{"formula": "the transition state of the gas-phase reaction Mo(cyclo[CH2CHCHCHCHCHCH])(CO)2 + SiH3OH → MoH(cyclo[CH2CHCHCHCHCHCH])(OSiH3)(CO)2", "case": "singlet path; second reactant: a molecular model of a lone silanol, in its smallest model; surface modeled: silica", "xc": "ωB97X-D3(BJ)", "magnitude of the imaginary frequency [cm-1]": 1116, "C-H distance (additional bond between the two reactants) [Å]": 1.81, "C-H Mayer bond order (additional bond between the two reactants)": 0.12, "total Hirshfeld charge on the first reactant's atoms [e]": 0.27}
{"formula": "isolated CO molecule on defect-free, free-standing hexagonal bilayer SiO₂", "xc": "transition-state theory on rev-vdW-DF2 on r2SCAN+rVV10 geometries", "remark": "not checked against measurements; rough, by a factor of ten or more; no tunnelling", "log10 of the rate of crossing the barrier through the sheet in s⁻¹ (per opening, from the gas at 1 bar, 25 °C)": -9.2, "log10 of the rate of crossing the barrier through the sheet in s⁻¹ (per opening, from the gas at 1 bar, 400 °C)": -1.3}